formula, space group, functional, result, experimental value
Al2Cu3, P-3m1, DFT (r2SCAN), volumetric mass density 5.82 g/cm³; E_compound − E_competing phases 79 meV atom⁻¹; cohesive energy per atom 3.93 eV atom⁻¹; DOS at E_F 0.25 per eV per atom, Al2Cu3 (δ): density = 6.25 g/cm³
Co2ScSi2, I4/mmm, DFT (r2SCAN), volumetric mass density 5.43 g/cm³; E_compound − E_competing phases -58 meV atom⁻¹; cohesive energy per atom 5.28 eV atom⁻¹; DOS at E_F 0.42 per eV per atom, -
ZnMg2Sb2, P3m1, DFT (r2SCAN), volumetric mass density 4.81 g/cm³; E_compound − E_competing phases 19 meV atom⁻¹; cohesive energy per atom 2.34 eV atom⁻¹, -
W2SrO6, C2/m, r2SCAN+U, volumetric mass density 7.07 g/cm³; E_compound − E_competing phases 80 meV atom⁻¹, -
HfNbP, Pnma, DFT (r2SCAN), volumetric mass density 10.00 g/cm³; E_compound − E_competing phases -86 meV atom⁻¹; cohesive energy per atom 6.52 eV atom⁻¹; DOS at E_F 0.45 per eV per atom, -
Bi3Ga4As, I-42m, DFT (r2SCAN), volumetric mass density 6.91 g/cm³; cohesive energy per atom 2.74 eV atom⁻¹; DOS at E_F 0.01 per eV per atom, -
LaCd2ZnP3, Cmcm, DFT (PBEsol), volumetric mass density 5.57 g/cm³; E_compound − E_competing phases 0 meV atom⁻¹, -
Th3CrLu2O12, Cm, DFT (r2SCAN), volumetric mass density 8.55 g/cm³; E_compound − E_competing phases 118 meV atom⁻¹; cohesive energy per atom 7.02 eV atom⁻¹, -
HfTiGe4, F222, DFT (r2SCAN), volumetric mass density 8.53 g/cm³; E_compound − E_competing phases 92 meV atom⁻¹; cohesive energy per atom 4.82 eV atom⁻¹; DOS at E_F 0.34 per eV per atom, -
Li2HgSiSe4, Pmn21, r2SCAN+rVV10, volumetric mass density 4.88 g/cm³; E_compound − E_competing phases -14 meV atom⁻¹; cohesive energy per atom 3.28 eV atom⁻¹, -
CdZn3Se4, Pmn21, r2SCAN+rVV10, volumetric mass density 5.44 g/cm³; E_compound − E_competing phases 8 meV atom⁻¹; cohesive energy per atom 2.94 eV atom⁻¹, -
NiYAs, P63/mmc, DFT (PBEsol), volumetric mass density 6.98 g/cm³; E_compound − E_competing phases -31 meV atom⁻¹; DOS at E_F 0.37 per eV per atom, -